| compound | system | theory | O-H distance at the transition state (a bond that the reaction forms) [Å] | scissile Si–O bond length in the transition structure [Å] | lower limit for the imaginary reaction-coordinate frequency of the activated complex [cm^-1] |
|---|---|---|---|---|---|
| α-cristobalite SiO₂(101) surface with 4.9 single silanols/nm² | etch step (*CH2)2(*O)SiF + H(g) → (*CH2)2SiF• + *OH (H• breaking the Si-O back bond, from the O side; CH2 in place of two of the site's O neighbours), lateral cell size: 1.63 nm² | r2SCAN+rVV10 | 1.14 | 1.83 | 749 |